[r2SCAN meta-GGA] Al4C2SSe in #82, +1.8% shear strain between [100] and [001]: lowest optical phonon at the zone centre (negative if imaginary) = 173.7 cm⁻¹, mean electronic relative permittivity = 6.326, long-wavelength refractive index (mean over directions) = 2.515
[DFT (PBEsol)] SnGeSeTe in #160: lowest optical phonon at the zone centre (negative if imaginary) = 69.04 cm⁻¹, mean lattice thermal conductivity at 300 K = 2.045 W/(m K), lattice thermal conductivity across the c axis at 300 K = 2.177 W/(m K), lattice thermal conductivity along the c axis at 300 K = 1.780 W/(m K), mean lattice thermal conductivity at 300 K with a single isotope of each element = 2.072 W/(m K)
[r2SCAN meta-GGA] HfCr2N in P4/nmm: lowest optical phonon at the zone centre (negative if imaginary) = 69.68 cm⁻¹
[PET-OMAD-S (machine-learned potential)] Ga4Al2BAs7 in #160: lowest optical phonon at the zone centre (negative if imaginary) = 34.40 cm⁻¹, mean lattice thermal conductivity at 300 K = 13.70 W/(m K), lattice thermal conductivity across the c axis at 300 K = 14.91 W/(m K), lattice thermal conductivity along the c axis at 300 K = 11.28 W/(m K), mean lattice thermal conductivity at 300 K with a single isotope of each element = 13.84 W/(m K)
[DFT (PBEsol)] CaNiCu2 in R3m: lowest optical phonon at the zone centre (negative if imaginary) = 91.48 cm⁻¹
[DFT (PBEsol)] Ta5NbN6 in P-6: lowest optical phonon at the zone centre (negative if imaginary) = 149.7 cm⁻¹, resistivity from phonons at 300 K (in the basal plane) = 13.65 μΩ cm, resistivity from phonons at 300 K (along c) = 11.83 μΩ cm, electron-phonon coupling constant λ = 0.115, electrons' mean free path at 300 K = 31.08 nm
[r2SCAN meta-GGA] Fr6H2BrCl3 in #8, +3% biaxial strain in the (100) plane: lowest optical phonon at the zone centre (negative if imaginary) = 21.08 cm⁻¹, mean electronic relative permittivity = 2.592, long-wavelength refractive index (mean over directions) = 1.610
[MACE-MPA-0+D3(BJ) (machine-learned potential)] BiSb3P4Te4 in #1: lowest optical phonon at the zone centre (negative if imaginary) = 27.27 cm⁻¹